First-principles data

amorphous phase of In-Ga-Zn-O with 2:1:1 cation stoichiometry, In atom (bonded to 6 O at 2.16 to 2.36 Å), no defects, quench #8 / r2SCAN (remark: such values missed their lab check, which had only other elements; a learned potential made the glass) / C_Q (e²qQ/h) of ¹¹⁵In: -168 MHz / quadrupolar asymmetry parameter ηQ: 0.58